First-principles data

low-density a-InGaZnO₄ (ρ = 4.75 g/cm³), O atom (bonded to 3 In; to 3 In and 1 Zn without the defect; 2.72 Å from the defect) at an O vacancy holding one H (charge -1; as H on metal; the missing O was bonded to 1 In, 2 Ga and 1 Zn; nearest metals Ga at 1.9 Å, Ga at 2.2 Å, In at 2.3 Å, Ga at 2.9 Å and Zn at 3.0 Å) by HSE06 on r²SCAN geometries (remark: such values missed their lab check; a learned potential made the glass; metals trap two of the electrons, and in HSE06 such forms are almost never as stable as charge +1) -> ¹⁷O C_Q -2.92 MHz
Ni_Al substitutional defect at the (101) symmetric [010]-tilt grain boundary in θ-CuAl₂, 0.92 nm² per solute atom by RPBE (remark: not checked against measurements; a lower structure of the clean boundary exists) -> E_seg at the most stable segregation site, relative to a substitutional site in bulk CuAl₂ (negative if bound) -0.83 eV